Formula  Space group  System  Theory  Remark  Result
zincblende ZnS  -  indium–vacancy pair moving on the zinc sublattice, path: the lowest for long-range travel, charge -1  DFT-PBEsol  not checked against measurements  migration energy 1.39 eV
4H-SiC  P63mc  P on Si's site next to Sc on Si's site, 4H polytype, charge +1, spin 1/2, on the quasi-cubic site of Si and the quasi-cubic site of Si, about C1 symmetry, nucleus: Sc with 5 C at 2.09 to 2.93 Å, part of the defect, 2.15 Å from the atom with the most spin  DD-PBE0 on HSE06 geometries  transition-metal guests' couplings missed their lab check; rough, as it's sensitive to the k-mesh  a_iso(⁴⁵Sc) 7.92 MHz; ⁴⁵Sc dipolar hyperfine coupling constant T (A_∥ = a_iso + 2T) 30.2 MHz
galena (PbS)  -  boron incorporated on the sulfur sublattice  r2SCAN+rVV10 with HSE06 band edges  a further charge may be stable; this method missed its lab check  maximum stable charge state, q_max 3 e; lowest stable defect charge state -3 e
single Ti adatom on a free-standing WSe2 (2H) monolayer at 2% biaxial compression  -  -  dielectric-dependent range-separated hybrid r2SCAN  a charge is only barely stable  highest thermodynamically stable charge state 2 e; lowest thermodynamically stable charge state -1 e
a single Zn adatom on bare tetragonal W2N(001), of the β-Mo2N type  -  unreacted with the surface  r2SCAN+rVV10  this method missed its lab check; the program warned about an electronic state; the slab's magnetism may be an artefact; the surface is metastable, as it has a lower form  adatom adsorption energy vs. free atom, sign chosen so that positive means bound 2.11 eV
HF2⁻-induced Si–C bond scission in Si(OH)3–CH3 (low-k OSG cluster model) in aqueous solution  -  extra explicit waters: 6, etchant: 1 M, mechanism: associative  ωB97M-V/SMD//B3LYP-D4  this method missed its lab check  electronic part (gas phase) of the Gibbs activation barrier at 25 °C 66.1 kJ/mol; continuum solvation contribution to the Gibbs energy of activation at 25 °C 25.1 kJ/mol; zero-point energy contribution to the Gibbs free energy of activation at 25 °C 4.3 kJ/mol; thermal enthalpy correction to ΔG‡ (excluding ZPE) at 25 °C -0.1 kJ/mol; -TΔS term in the Gibbs free energy barrier at 25 °C 53.7 kJ/mol
reaction Co(iPr-amd)2(g) + 12 HCOOH(g) → Co(s) + 4 HCN(g) + 24 CO(g) + 27 H2(g)  -  iPr-amd: N,N'-diisopropylacetamidinate  rev-vdW-DF2  this method missed its lab check, putting depositions too far uphill  reaction energy without zero-point or thermal corrections 40.01 eV; Δ_rG at 200 °C, p_i = 1 bar for every gas 5.07 eV; Δ_rG at 300 °C, p_i = 1 bar for every gas -0.74 eV; Δ_rG at 400 °C, p_i = 1 bar for every gas -6.59 eV
hydroxylated rutile SnO2(110), with 4.7 terminal OH and 4.7 bridging OH per nm²  -  reaction O-ZnEt* + H2O → O-Zn(OH)* + C2H6 (co-reactant's ligand exchange; following O-H* + ZnEt2 → O-ZnEt* + C2H6; the grafted Zn is bonded to one O and one OH of the surface), 1.29 nm² cell  RPBE//r2SCAN+rVV10  not checked against measurements; sensitive to the slab's thickness  adsorption energy of the reactant before it reacts (negative values mean binding) -0.27 eV; overall reaction energy at the best site found, separated reactants to separated products -0.45 eV
interstitial O near the a-Al2O3/a-In3GaZn2O8 interface  -  2.5 Å into the amorphous In3GaZn2O8 from interface 2, bonded to 1 Ga + 2 In + 1 Zn at charge +1, bonded to 3 In + 1 Zn at charge -2  HISS  one site in one model; not converged with the cell's size; the same calculation in HSE06 missed its lab check  effective electron correlation energy, U_eff, of the defect in charge state -1 -1.58 eV
amorphous ternary oxide containing indium and gallium in a mole ratio of 1 to 5  -  O atom (neighbours Ga at 1.87 Å (which has 4 O), Ga at 1.88 Å (5 O), Ga at 1.91 Å (5 O)), quenched sample no. 7, free of defects, convolved with a 1 eV broadening function, energies calibrated on the observed peak of ZnO  LAK with a full core hole on r2SCAN geometries  not checked against measurements; a learned potential made the glass  absolute height of the 1st of 3 peaks in the oxygen K-edge absorption spectrum 1.15 Mb; σ_peak (O K-edge, 2nd of 3 peaks) 0.75 Mb; peak absorption cross section σ_peak at the oxygen K edge (3rd peak out of 3) 0.43 Mb
w-AlN  -  osmium incorporated on the aluminum sublattice, charge -2, spin 3/2, about C3v symmetry, nucleus: Os with 4 N at 2.10 to 2.21 Å, part of the defect and with the most spin  r2SCAN on HSE06 geometries  transition-metal guests' couplings missed their lab check; the orbital term is left out, and may be large; the isotropic part lacks core polarization; in a test radical the isotropic part was over 25% off the all-electron value  dipolar hyperfine coupling constant T of ¹⁸⁹Os (A_∥ = A_iso + 2T) 7.09 MHz
isolated Pd adatom at the A-type step (square microfacet) of Ir(111)  -  -  transition-state theory on RPBE with r2SCAN+rVV10's prefactor  the same calculation in r2SCAN+rVV10 missed its lab check on barriers  terrace site-to-site jump frequency per path at 25 °C 2.4e+09 s⁻¹; terrace site-to-site jump frequency per path at 100 °C 9.1e+09 s⁻¹; terrace site-to-site jump frequency per path at 250 °C 4.2e+10 s⁻¹
polar Pca2₁ HfO2 with cation-site fractions of 12.5% La and 6.25% Mo  -  no applied stress, random alloy modelled by one Hf26La4Mo2O64 SQS, single-domain, axis convention: 1 the longest axis, 3 parallel to P on the fluorite-referenced branch  DFT-r2SCAN  not checked against measurements  elastic modulus C44 75 GPa; elastic modulus C55 53 GPa; elastic modulus C66 92 GPa
2H-MoS2  -  defect pair of phosphorus incorporated on the sulfur sublattice and a missing molybdenum atom, 2H polytype, at the measured lattice, charge -3, C1 but nearly Cs symmetry, local vibrational mode: the highest of 2, mainly a stretch of S-P  DFT-r2SCAN  the structure may be metastable in r2SCAN  harmonic frequency shift Δω for ³⁴S substituting for one ³²S at a distance of 2.08 Å from the defect's phosphorus -7.5 cm^-1
Ga at the coincidence interface of Mo(110) with Ti-terminated TiN(111)  -  one solute atom per 0.98 nm², matched at 14:13 surface cells, rotated by 0.8°, TiN strained by 0.2% and -2.7%  RPBE  the same calculation in r2SCAN missed its lab check; an idealized interface, with no sites tried inside the TiN  Rice-Wang embrittlement energy per solute atom, signed negative for embrittlers and positive for cohesion enhancers, solute ending up on the TiN fracture surface -0.13 eV
diffusion of the pair of substitutional Sn and a vacancy on Al sites along the (211) twin boundary in θ-CuAl2  -  -  DFT-PBEsol  not checked against measurements  defect segregation energy with respect to bulk CuAl2 (negative = bound) -0.74 eV
the transition state of the gas-phase silylation Rh(acac)(cod) + SiH2Cl2 → Rh(SiHCl2)(cod) + Hacac  -  singlet path, step 1 of 2; Hacac: acetylacetone (enol), acac: acetylacetonate, cod: 1,5-cyclooctadiene  ωB97X-D3(BJ)  -  scissile Rh–O bond distance 2.04 angstrom; Mayer bond order of the reaction's scissile Rh–O bond 0.73; scissile H–Si bond distance 1.51 angstrom; Mayer bond order of the reaction's scissile H–Si bond 0.74; r(Rh–Si) for the bond made in the reaction 2.68 angstrom; Mayer bond index of the Rh-Si bond that the reaction creates 0.33
amorphous InGaZnO4 slab bearing 6.9 OH per square nanometer of surface  -  band of the Al-O stretch of OH bonded to Al and In (mixed with the symmetric Al-C stretch of CH3 bonded to Al; 2 modes per cell) at the reacting site after the step O-H* + AlMe3 → O-AlMe2* + CH4, in-plane cell area of 1.2 nm²  DFT-PBEsol  not checked against measurements; one small patch, and a learned potential made the glass; the product may have lower forms; rough, from few k-points  I_IR per cell (in-plane, x + y) 150 km/mol
WSi2(110)/wz-ZnO(0001)/WSi2(110) stack in short circuit  -  film thickness 8 cation planes, WSi2 (tetragonal) strained to the film lattice, sharp interfaces, monodomain  r2SCAN+rVV10  not checked against measurements; the electrode is strained by up to 5.8%; carriers spilled into the film in r2SCAN+rVV10, so barriers and fields reflect a pinned band edge, not the interface  mid-film out-of-plane polarization as a fraction of the bulk value 104 %
amorphous ternary oxide containing indium and zinc in a mole ratio of 1 to 3  -  O atom (neighbours Zn at 1.92 Å (which has 4 O), Zn at 1.94 Å (4 O), Zn at 1.96 Å (4 O), Zn at 2.25 Å (5 O)), quenched configuration 5, free of defects, after an energy-lowering rearrangement, broadening width 1 eV, measured ZnO peak used as the energy calibration standard  r2SCAN with a full core hole  not checked against measurements; a learned potential made the glass  absolute height of the 1st of 2 peaks in the oxygen K-edge absorption spectrum 1.05 Mb; σ_peak (O K-edge, 2nd of 2 peaks) 0.57 Mb
cubic Sc-Al compound ScAl  Pm-3m, No. 221  iridium incorporated on the scandium sublattice  optB86b-vdW on r2SCAN geometries  not checked against measurements; may not be converged with the cell's size  solution energy of Ir relative to bulk Ir and bulk Sc -0.07 eV
bare β-Si3N4(0001)  -  Si atom (in C5H16NSi2; bonded to N and 2 C, and to N of the surface) of reacted SiMe3(NHSiMe3) (split into C5H16NSi2 (on N and Si) and CH3 (on Si)), coverage 0.67 per nm²  r2SCAN ΔSCF on r2SCAN+rVV10 geometries  its lab check passed, but had no case like this; the surface is metastable, as it has a lower form; other products may be lower  binding energy E_b of the silicon 2p3/2 level with respect to the vacuum level of the surface without adsorbates (calibrated to one measured line) 107.07 eV; Si 2p3/2 binding energy shift relative to the substrate peak 0.26 eV; initial-state term of ΔE_B(Si 2p3/2) relative to the substrate line 0.06 eV; ΔBE_final(Si 2p3/2) vs. substrate peak 0.20 eV
gaseous Al(nPr)Cl2  -  name: dichloro(propyl)aluminium  G0W0@ωB97X-D3(BJ)//ωB97X-D3(BJ)  -  binding energy of occupied level 1 counted down from the HOMO, degenerate levels counted once 10.7 eV
RhCl(CO) on Rh(211) with 15.0 preadsorbed O atoms per nm²  -  in-plane cell area 1.07 nm²  rev-vdW-DF2  the surface itself rearranges; the layer rearranges into a higher form than its reference, and a lower one may exist; the search may have missed a lower arrangement of the layer  q_ads (Bader) 0.98 e; change in surface work function after adsorption 0.12 eV; largest harmonic frequency of the adsorbed species 2088 cm^-1